Computed values

Q: What does r2SCAN meta-GGA give for cubic YbSiO3 [Pm-3m]?
A: The color coordinate L* is 44, the redness (a*) is 0.00, the colour coordinate b* is -2 and the CIELAB chroma C* is 2.